DFT results

| Compound | Symmetry | Case | Method | Remark | Total magnetic moment per cell [Bohr magnetons] | Largest atomic spin magnetic moment [Bohr magnetons] |
|---|---|---|---|---|---|---|
| alpha-CuInSe2 | - | indium-site titanium, 1 in 8 | DFT-PBE | - | 0.926 | 0.856 |
| Sc2S3 | No. 70 | scandium-site lead (site 2 of 2), 1 in 16 | DFT-r2SCAN | doubtful | 0.326 | 0.051 |
| hexagonal La2O3 | No. 164 | oxygen-site fluorine (6-fold site), under -1% of biaxial strain in the (0001) plane, 11.1% F | DFT-PBEsol | doubtful | 0.130 | 0.004 |
| wurtzite MgTe | - | neutral magnesium-on-tellurium antisite defect, under -0.5% of biaxial strain in the (0001) plane, 36-atom cell | DFT-r2SCAN | - | 1.999 | 0.082 |